DFT results

r2SCAN predicts that BaAsH (R3m) has a hole effective mass (harmonic mean over directions) of 0.326 m_e.